DFT results

crystal & symmetry & case & method & remark & magnetization M [μB/atom] \\
\hline
Mg$_2$CuHg$_3$O$_6$ & C2/m, monoclinic & - & r²SCAN & - & 0.1 \\
Fe$_2$PtPdNi$_4$ & Pmm2, orthorhombic & - & PBEsol & - & 1.2 \\
GdLu$_5$N$_6$ & C2/m, monoclinic & - & HSEsol & - & 0.6 \\
La$_2$Rh$_4$FeAs$_3$ & P$\bar{4}$m2, tetragonal & - & r²SCAN & - & 0.3 \\
CuMoFe$_2$Pt$_4$ & P4/mmm, tetragonal & (001) plane strained biaxially by -0.75% & HSE06 & - & 0.9 \\
Pd$_2$MnGa & Fm$\bar{3}$m, cubic & - & r²SCAN+SOC & - & 1.1 \\
USn3 & P4/mmm & +1.5% biaxial strain in the (110) plane & PBEsol & - & 0.0 \\
MnIrO$_4$ & P2/m, monoclinic & - & HSE06+D3(BJ) & doubtful & 0.3 \\
RuCo$_6$Ag$_3$ & P3m1, trigonal & +3.6% [1$\bar{1}$00] uniaxial strain & LDA & - & 0.9 \\
MnZnGa4O8 & F-43m & +1% biaxial strain in the (111) plane & r²SCAN & - & 0.4 \\
CoNiCu$_3$ & Imm2, orthorhombic & at a pressure of 20 GPa & r²SCAN & - & 0.4 \\
VSTe & I2$_1$2$_1$2$_1$, orthorhombic & - & HSE06 & - & 0.3 \\
MgMn$_2$SSe$_2$ & Imm2, orthorhombic & - & SCAN+rVV10 & not the ground state & 1.7 \\
Hf2VS5Te & P3m1 & - & r²SCAN+rVV10 & - & 0.1 \\
FeTlZn3O6 & No. 160 & - & r²SCAN & - & 0.5 \\
Rh2MnIn & P4/mmm & spins parallel & PBEsol & - & 1.1 \\